Computed values

amorphous In-Ga-Zn oxide (In:Ga:Zn = 2:1:3), O atom (bonded to 1 In and 3 Zn; 3.98 Å from the defect) at interstitial H (charge -1; as H on metal; nearest metals Zn at 1.7 Å, In at 2.0 Å, Zn at 3.0 Å, In at 3.0 Å and Zn at 3.5 Å); r2SCAN (remark: such values missed their lab check; a learned potential made the glass; usually not the lowest form at this charge); nuclear quadrupole coupling constant C_Q of ¹⁷O 3.10 MHz; electric field gradient asymmetry parameter 0.51
amorphous In-Ga-Zn oxide (In:Ga:Zn = 1:3:6), O atom (bonded to 2 Ga and 2 Zn; 2.79 Å from the defect) at interstitial H (charge -1; as H on metal; nearest metals Zn at 1.6 Å, Ga at 2.4 Å, Zn at 2.8 Å, Zn at 2.9 Å and Zn at 3.0 Å); LAK on r2SCAN geometries (remark: such values missed their lab check; a learned potential made the glass; usually not the lowest form at this charge); nuclear quadrupole coupling constant C_Q of ¹⁷O -2.51 MHz
low-density a-InGaZnO$_4$ model with ρ = 4.75 g·cm⁻³, O atom (bonded to 2 In and 1 Ga at 1.90 to 2.14 Å), defect-free quenched configuration #5; HSE06 on r2SCAN geometries (remark: such values missed their lab check; a learned potential made the glass); nuclear quadrupole coupling constant C_Q of ¹⁷O 3.34 MHz
amorphous In-Ga-Zn oxide (In:Ga:Zn = 1:1:2), O atom (bonded to 2 In and 2 Zn at 1.99 to 2.12 Å), defect-free, quenched sample 6; HSE06 on r2SCAN geometries (remark: such values missed their lab check; a learned potential made the glass); nuclear quadrupole coupling constant C_Q of ¹⁷O -1.27 MHz
amorphous In-Ga-Zn oxide (In:Ga:Zn = 5:1:6), O atom (bonded to 3 In and 1 Zn; 2.50 Å from the defect) at an O vacancy holding two H (charge 0; as two H on metals; the missing O was bonded to 1 In and 3 Zn; nearest metals Zn at 1.9 Å, Zn at 1.9 Å, In at 2.1 Å, Zn at 2.2 Å and In at 3.6 Å); LAK on r2SCAN geometries (remark: such values missed their lab check; a learned potential made the glass); nuclear quadrupole coupling constant C_Q of ¹⁷O -2.49 MHz
amorphous Ga2O3, O atom (bonded to 3 Ga; 2.73 Å from the defect) at an O vacancy holding two H (charge +2; as one H on metal and a hydroxyl; the missing O was bonded to 3 Ga; nearest metals Ga at 1.8 Å, Ga at 1.9 Å, Ga at 2.4 Å, Ga at 3.1 Å and Ga at 3.5 Å); HSE06 on r2SCAN geometries (remark: such values missed their lab check; a learned potential made the glass); nuclear quadrupole coupling constant C_Q of ¹⁷O 6.28 MHz
amorphous In-Zn-O with In:Zn = 5:1, O atom (bonded to 4 In; 2.99 Å from the defect) at interstitial H (charge -1; as a hydroxyl; nearest metals Zn at 2.5 Å, In at 2.6 Å, In at 2.8 Å, In at 2.9 Å and In at 2.9 Å); r2SCAN (remark: such values missed their lab check; a learned potential made the glass; it may ionize in a larger cell; metals trap two of the electrons, and in HSE06 such forms are almost never as stable as charge +1; includes a lasting rearrangement of the glass); nuclear quadrupole coupling constant C_Q of ¹⁷O 2.85 MHz; electric field gradient asymmetry parameter 0.81
amorphous 4:1:1 indium-gallium-zinc oxide, O atom (bonded to 2 In and 1 Ga; 2.82 Å from the defect) at interstitial H (charge -1; as H on metal; nearest metals In at 1.9 Å, In at 2.1 Å, In at 2.9 Å, In at 3.0 Å and Zn at 3.4 Å); r2SCAN (remark: such values missed their lab check; a learned potential made the glass; usually not the lowest form at this charge); nuclear quadrupole coupling constant C_Q of ¹⁷O 4.94 MHz; electric field gradient asymmetry parameter 0.28
amorphous In-Ga-Zn oxide (In:Ga:Zn = 1:4:1), O atom (bonded to 3 Ga; 2.61 Å from the defect) at interstitial H (charge -1; as H on metal; nearest metals Ga at 1.6 Å, Ga at 1.7 Å, Ga at 2.9 Å, Ga at 3.1 Å and Ga at 3.2 Å); HSE06 on r2SCAN geometries (remark: such values missed their lab check; a learned potential made the glass; usually not the lowest form at this charge); nuclear quadrupole coupling constant C_Q of ¹⁷O 5.12 MHz
amorphous 5:1:3 indium-gallium-zinc oxide, O atom (bonded to 1 In, 1 Ga and 2 Zn at 1.87 to 2.31 Å), defect-free quenched configuration #4; r2SCAN with semicore states (remark: such values missed their lab check; a learned potential made the glass); nuclear quadrupole coupling constant C_Q of ¹⁷O 3.73 MHz
amorphous In-Ga-O with In:Ga = 1:5, O atom (bonded to 1 In and 2 Ga; 3.13 Å from the defect) at interstitial H (charge +1; as a hydroxyl; nearest metals Ga at 2.3 Å, Ga at 2.4 Å, Ga at 2.5 Å, In at 3.1 Å and In at 3.2 Å); r2SCAN (remark: such values missed their lab check; a learned potential made the glass); nuclear quadrupole coupling constant C_Q of ¹⁷O 5.79 MHz; electric field gradient asymmetry parameter 0.50
amorphous 1:1:4 indium-gallium-zinc oxide, O atom (bonded to 2 In and 2 Zn; 2.77 Å from the defect) at an O vacancy (charge 0; the missing O was bonded to 1 In, 1 Ga and 1 Zn; nearest metals Ga at 1.4 Å, In at 1.8 Å, Zn at 2.5 Å, In at 3.5 Å and In at 3.5 Å); r2SCAN (remark: such values missed their lab check; a learned potential made the glass); nuclear quadrupole coupling constant C_Q of ¹⁷O 3.14 MHz; electric field gradient asymmetry parameter 0.68